Computed values

B6CP6Si (space group R3m), (11-26) slab by r2SCAN+rVV10 → surface energy 2.51 J m⁻²
Al2LiTa (space group P4/mmm) by DFT (PBEsol) → cell volume per atom 15.2 A^3/atom